* β-trisilicon tetranitride (P6_3/m), substitutional C impurity at the Si site adjacent to a N vacancy (CSi–VN), on the N site with 3 Si neighbours at a mean 1.73 Å, net spin 1 μB at charge 0 and 0 μB at charge -1, in a metastable form at charge -1: HISS (remark: such values missed their lab check) full width at half maximum of the emission band at 0 K for hole capture at charge -1 0.78 eV
* 4H-carborundum, substitutional N impurity at the C site adjacent to a C vacancy (NC–VC), on the hexagonal site of C and the quasi-cubic site of C, net spin 0 μB at charge +1 and 1 μB at charge 0, in a metastable form at charge +1: HISS (remark: such values missed their lab check) emission linewidth at 0 K for electron capture by the +1 charge state 0.41 eV, full width at half maximum of the emission band at 0 K for hole capture at charge 0 0.41 eV
* α-aluminum(III) oxide, substitutional Na impurity at the Al site (NaAl), net spin 2 μB at charge 0 and 1 μB at charge -1: DD-r2SCAN (remark: such values missed their lab check) emission linewidth at 0 K for electron capture by the 0 charge state 0.83 eV
* zinc-blende aluminium arsenide (F-43m), As vacancy (VAs), net spin 1 μB at charge 0 and 0 μB at charge -1: HISS (remark: one charge is never the lowest (negative U); such values missed their lab check) full width at half maximum of the emission band at 0 K for hole capture at charge -1 0.24 eV
* C (Fd-3m), N on C's site next to a vacancy of C, net spin 0 μB at charge +1 and 1 μB at charge 0: r2SCAN meta-GGA (remark: may be a broken-symmetry spin state; such values missed their lab check) emission linewidth at 0 K for electron capture by the +1 charge state 0.24 eV, full width at half maximum of the emission band at 0 K for hole capture at charge 0 0.23 eV
* low quartz (silicon(IV) oxide), substitutional C impurity at the Si site adjacent to a substitutional Ge impurity at the Si site (CSi–GeSi), net spin 1 μB at charge -1 and 0 μB at charge -2: HISS (remark: one charge is never the lowest (negative U); the same atoms are lower as another defect; such values missed their lab check) full width at half maximum of the emission band at 0 K for hole capture at charge -2 0.65 eV
* antiferrodistortive strontium titanium trioxide, substitutional Ir impurity at the Ti site (IrTi), net spin 3 μB at charge +2 and 2 μB at charge +1: HISS (remark: depends on the cell's size; may include a distortion of the host itself; such values missed their lab check) emission linewidth at 0 K for electron capture by the +2 charge state 0.58 eV
* zinc-blende ZnS (F-43m), substitutional Ge impurity at the Zn site (GeZn), net spin 0 μB at charge +2 and 1 μB at charge +1: DD-r2SCAN (remark: such values missed their lab check) emission linewidth at 0 K for electron capture by the +2 charge state 0.40 eV, full width at half maximum of the emission band at 0 K for hole capture at charge +1 0.37 eV
* sinoite (disilicon dinitride oxide), substitutional Co impurity at the Si site (CoSi), net spin 4 μB at charge -1 and 3 μB at charge -2: HSE06 hybrid DFT (remark: such values missed their lab check) emission linewidth at 0 K for electron capture by the -1 charge state 0.56 eV, full width at half maximum of the emission band at 0 K for hole capture at charge -2 0.57 eV
* rutile (titanium(IV) oxide), substitutional Tc impurity at the Ti site (TcTi), net spin 1 μB at charge +2 and 2 μB at charge +1: DD-r2SCAN (remark: depends on the cell's size; such values missed their lab check) emission linewidth at 0 K for electron capture by the +2 charge state 0.49 eV
* monoclinic zirconium(IV) oxide (P2_1/c), substitutional N impurity at the O site (NO), on the O site with 4 Zr neighbours at a mean 2.21 Å, net spin 1 μB at charge 0 and 0 μB at charge -1, in a metastable form at charge 0: HSE06 hybrid DFT (remark: one charge is never the lowest (negative U); such values missed their lab check) emission linewidth at 0 K for electron capture by the 0 charge state 0.57 eV
* diamond cubic Si (Fd-3m), S on Si's site next to S on Si's site, net spin 1 μB at charge +1 and 0 μB at charge 0: HSE06 hybrid DFT (remark: depends on the cell's size; such values missed their lab check) emission linewidth at 0 K for electron capture by the +1 charge state 0.04 eV, full width at half maximum of the emission band at 0 K for hole capture at charge 0 0.04 eV
* BN (F-43m), N on B's site, net spin 1 μB at charge +1 and 0 μB at charge 0: HSE06 hybrid DFT (remark: such values missed their lab check) emission linewidth at 0 K for electron capture by the +1 charge state 0.71 eV, full width at half maximum of the emission band at 0 K for hole capture at charge 0 0.71 eV
* zinc-blende gallium monoarsenide (F-43m), substitutional Zn impurity at the Ga site adjacent to an As vacancy (ZnGa–VAs), net spin 0 μB at charge 0 and 1 μB at charge -1, in a metastable form at charge 0: DD-r2SCAN (remark: one charge is never the lowest (negative U); such values missed their lab check) full width at half maximum of the emission band at 0 K for hole capture at charge -1 0.13 eV
* zinc-blende SiGe (F-43m), vacancy of Ge next to interstitial H, an ordered alloy, net spin 0 μB at charge -1 and 1 μB at charge -2: HSE06 hybrid DFT (remark: the same atoms are lower as another defect; the spin is unsure; such values missed their lab check) full width at half maximum of the emission band at 0 K for hole capture at charge -2 0.11 eV
* β-gallium sesquioxide, substitutional Ca impurity at the Ga site adjacent to a Ga vacancy (CaGa–VGa), on the Ga site with 4 O neighbours at a mean 1.84 Å and the Ga site with 6 O neighbours at a mean 2.00 Å, net spin 1 μB at charge +1 and 2 μB at charge 0: DD-r2SCAN (remark: the same atoms are lower as another defect; the spin is unsure; may be a broken-symmetry spin state; such values missed their lab check) emission linewidth at 0 K for electron capture by the +1 charge state 0.58 eV
* zinc-blende CdTe (F-43m), Os on Cd's site, net spin 0 μB at charge +2 and 1 μB at charge +1: HSE06 hybrid DFT (remark: such values missed their lab check) emission linewidth at 0 K for electron capture by the +2 charge state 0.11 eV, full width at half maximum of the emission band at 0 K for hole capture at charge +1 0.12 eV
* zinc-blende GaP (F-43m), Ta on Ga's site, net spin 2 μB at charge 0 and 1 μB at charge -1: DD-r2SCAN (remark: the spin is unsure; such values missed their lab check) full width at half maximum of the emission band at 0 K for hole capture at charge -1 0.12 eV
* hafnon (hafnium(IV) silicate), substitutional Sb impurity at the Hf site (SbHf), net spin 1 μB at charge -4 and 0 μB at charge -5: r2SCAN meta-GGA (remark: one charge is never the lowest (negative U); it has rearranged away from the named sites; an unsure charge correction; such values missed their lab check) full width at half maximum of the emission band at 0 K for hole capture at charge -5 0.56 eV
* baddeleyite-type hafnium(IV) oxide, O vacancy adjacent to an O vacancy (VO–VO), on the O site with 3 Hf neighbours at a mean 2.08 Å and the O site with 3 Hf neighbours at a mean 2.08 Å, net spin 1 μB at charge +3 and 0 μB at charge +2: DD-r2SCAN (remark: the pair isn't bound at some charges; such values missed their lab check) emission linewidth at 0 K for electron capture by the +3 charge state 0.47 eV
* hafnium zirconate (Pc), substitutional Fe impurity at the Hf site (FeHf), net spin 5 μB at charge +1 and 6 μB at charge 0: DD-r2SCAN (remark: the same atoms are lower as another defect; the spin is unsure; such values missed their lab check) emission linewidth at 0 K for electron capture by the +1 charge state 0.60 eV
* cubic yttrium sesquioxide, substitutional Fe impurity at the Y site (FeY), on the Y site with 6 O neighbours at a mean 2.28 Å, net spin 4 μB at charge -1 and 3 μB at charge -2, in a metastable form at charge -1: HSE06 hybrid DFT (remark: the host also self-traps holes; such values missed their lab check) full width at half maximum of the emission band at 0 K for hole capture at charge -2 0.52 eV
* argutite (germanium(IV) oxide), substitutional Os impurity at the Ge site (OsGe), net spin 2 μB at charge 0 and 1 μB at charge -1: HISS (remark: such values missed their lab check) full width at half maximum of the emission band at 0 K for hole capture at charge -1 0.61 eV
* rock-salt magnesium monoxide, substitutional N impurity at the O site (NO), net spin 2 μB at charge +1 and 1 μB at charge 0: DD-r2SCAN (remark: such values missed their lab check) emission linewidth at 0 K for electron capture by the +1 charge state 0.72 eV, full width at half maximum of the emission band at 0 K for hole capture at charge 0 0.66 eV
* cubic diindium trioxide, substitutional F impurity at the O site adjacent to an In vacancy (FO–VIn), on the In site with 6 O neighbours at a mean 2.19 Å, net spin 1 μB at charge -1 and 0 μB at charge -2: DD-r2SCAN (remark: one charge is never the lowest (negative U); the host also self-traps holes; such values missed their lab check) full width at half maximum of the emission band at 0 K for hole capture at charge -2 0.44 eV
* rhombohedral LaAlO3 (R-3c), Co on Al's site, net spin 3 μB at charge -1 and 2 μB at charge -2: HSE06 hybrid DFT (remark: such values missed their lab check) full width at half maximum of the emission band at 0 K for hole capture at charge -2 0.51 eV
* wurtzite GaN (P63mc), Li on Ga's site next to interstitial F, net spin 1 μB at charge -2 and 0 μB at charge -3: DD-r2SCAN (remark: the pair isn't bound at some charges; such values missed their lab check) full width at half maximum of the emission band at 0 K for hole capture at charge -3 0.45 eV
* 2H-aluminium nitride, substitutional Ca impurity at the Al site adjacent to an Al vacancy (CaAl–VAl), net spin 0 μB at charge 0 and 1 μB at charge -1: HSE06 hybrid DFT (remark: a lower electronic state was found; such values missed their lab check) emission linewidth at 0 K for electron capture by the 0 charge state 0.64 eV, full width at half maximum of the emission band at 0 K for hole capture at charge -1 0.56 eV
* cubic boron monoarsenide, As vacancy (VAs), net spin 1 μB at charge 0 and 0 μB at charge -1: r2SCAN meta-GGA (remark: the same atoms are lower as another defect; the spin is unsure; may be a broken-symmetry spin state; such values missed their lab check) emission linewidth at 0 K for electron capture by the 0 charge state 0.09 eV, full width at half maximum of the emission band at 0 K for hole capture at charge -1 0.10 eV
* 2H-tungsten(IV) sulfide (P6_3/mmc), substitutional N impurity at the S site (NS), net spin 1 μB at charge 0 and 0 μB at charge -1: DD-r2SCAN (remark: depends on the cell's size; such values missed their lab check) emission linewidth at 0 K for electron capture by the 0 charge state 0.05 eV, full width at half maximum of the emission band at 0 K for hole capture at charge -1 0.04 eV
* wurtzite zinc monoxide (P6_3mc), substitutional F impurity at the O site adjacent to a Zn vacancy (FO–VZn), net spin 1 μB at charge 0 and 0 μB at charge -1: DD-r2SCAN (remark: such values missed their lab check) emission linewidth at 0 K for electron capture by the 0 charge state 0.46 eV